First-principles data

Compound	Case	Theory	Remark	Intensity-weighted mean harmonic frequency [cm-1]	Harmonic frequency ω of the deuterated analog (D for H) [cm-1]
OH-covered monoclinic HfO2(-111) (2.3 terminal OH nm⁻², 2.3 bridging OH nm⁻²)	band of the bend of OH bonded to two Hf (the 2nd highest in wavenumber of 5 such; 2 modes per cell) at the reacting site after the step (O)2HfCl2* + H2O → (O)2HfCl(OH)* + HCl (earlier: HfCl4 binds at O-H and loses Cl as HCl, then the grafted group loses Cl as HCl to another O-H), simulation cell of 1.3 nm²	r²SCAN+rVV10	such values missed their lab check in r2SCAN+rVV10; the product may have lower forms	928	674